Calculated properties

| Crystal | Symmetry | System | Theory | Remark | E_form [eV] |
|---|---|---|---|---|---|
| Sr2AuGa4Ge3 (strontium gold gallium germanide) | P-4m2, no. 115 | neutral Xe at an interstitial site (Xe(i)), 40-atom cell, from the pure elements | vdW-DF2 | doubtful: it includes the strain energy of another functional's geometry | 7.08 |